| Compound | System | Method | Remark | Result |
|---|---|---|---|---|
| EtCOOH adsorbed on bare C54-TiSi2(001) | non-dissociative adsorption, θ = 0.64 nm⁻² | r²SCAN+rVV10 | not checked against measurements; the thin slab distorts; the surface is metastable, as it has a lower form; a bond of the surface opens | adsorption energy (negative if bound) -2.21 eV |
| SF<sub>4</sub> on Si(100)-(2×1) bearing an OH–H pair on every dimer in the same-side (non-alternating) arrangement along the row | non-dissociative adsorption, θ = 0.85 nm⁻² | HSE06-D3//r²SCAN+rVV10 | not checked against measurements; at best metastable, as a reacted form is lower in r2SCAN+rVV10 | adsorption energy (negative if bound) -0.44 eV |
| VCl<sub>4</sub> adsorbed on hydroxylated α-cristobalite SiO<sub>2</sub>(101) with 4.9 single Si–OH groups per nm² | non-dissociative adsorption, θ = 0.61 nm⁻² | ωB97M-V//r²SCAN+rVV10 | the same calculation in r2SCAN+rVV10 missed its lab check | adsorption energy (negative if bound) -0.66 eV |
| HF on the chlorinated (-111) surface of monoclinic HfO<sub>2</sub>, carrying 2.3 terminal and 6.9 bridging Cl per nm² | non-dissociative adsorption, θ = 0.76 nm⁻² | RPA+rSE@PBEsol//r²SCAN+rVV10 | not checked against measurements; at best metastable, as a reacted form is lower in r2SCAN+rVV10 | adsorption energy (negative if bound) -0.36 eV |
| CO<sub>2</sub>(ads) on Si-terminated t-MoSi<sub>2</sub>(112) (O precoverage = 12.1 nm⁻²) | surface cell area 1.24 nm² | r²SCAN+rVV10//rev-vdW-DF2 | the same calculation in rev-vdW-DF2 missed its lab check on clean surfaces; the surface itself rearranges; the layer has a lower arrangement that the search missed; may include a further rebuilding of the surface | adsorption energy (negative if bound) -0.37 eV |
| AlCl3 adsorbed on hydroxylated α-Al2O3(0001), with 5.1 terminal OH and 5.1 bridging OH per nm² | coverage 0.73 per nm², intact | RPBE-D3//r²SCAN+rVV10 | not checked against measurements; counts from the monomer, though the vapour can be largely dimers; a bond of the surface opens | adsorption energy (negative if bound) -2.02 eV |
| Zr(NMe2)4 adsorbed on Ru(0001), with a quarter layer of O in hcp hollows (2×2) | non-dissociative adsorption, θ = 0.99 nm⁻² | r²SCAN+rVV10 | not checked against measurements | adsorption energy (negative if bound) -3.33 eV |
| Ta(CH<sub>3</sub>)<sub>3</sub>Cl<sub>2</sub> adsorbed on the (110) facet of Al<sub>3</sub>Ta with Al as the terminating layer | - | r²SCAN+rVV10//rev-vdW-DF2 | the same calculation in rev-vdW-DF2 missed its lab check; an adsorbed state has a lower form, perhaps behind a barrier | adsorption energy (negative if bound) -0.56 eV; formation energy (against Ta(s), CH4(g), HCl(g) and H2(g)) 0.22 eV |